Calculated properties

According to r²SCAN with HSE06 band edges, an iron interstitial defect in ferroelectric LiNbO3 (remark: a lower state may be missing; less sure for a partly filled d or f shell; a charge may not be stable; the host's gap is unsure; the guest may have taken a host atom's site) has a (−2/+1) defect level above the top of the valence band of 4.73 eV and a (−2/+1) defect level below the bottom of the conduction band of 0.30 eV.

At the HSE06 hybrid DFT level, germanium at the tellurium position in zinc-blende CdTe (F-43m) (remark: spin-orbit coupling matters here, and is left out) shows a (0/+2) defect level above the top of the valence band of 0.44 eV, a (0/+2) defect level below the bottom of the conduction band of 1.13 eV, a (−1/0) defect level above the top of the valence band of 0.74 eV and a (−1/0) defect level below the bottom of the conduction band of 0.84 eV.

At the HSE06 hybrid DFT level, Al on Si's site next to C on Si's site in beta-Si3N4 (P63/m) (in its lowest form at each charge) (remark: the pair may not be bound; its two charges lie on unlike sites or axes; not checked against measurements) shows a (−2/−1) defect level above the top of the valence band of 4.63 eV, a pressure dependence of the (-1/-2) level above EV, d(ET − EV)/dP of 49 meV/GPa and a pressure derivative of the (-1/-2) level depth below the conduction-band minimum of -35 meV/GPa.

According to dielectric-dependent range-separated hybrid r²SCAN, the Ni adatom on free-standing monolayer SnS (puckered) (remark: the same atoms are lower as another defect; an unsure charge correction; a charge is only barely stable; such values missed their lab check) has a (−2/−1) defect level above the top of the valence band of 2.48 eV, a (−2/−1) defect level below the bottom of the conduction band of 0.60 eV and a vacuum-referenced (-1/-2) charge transition level of -3.19 eV.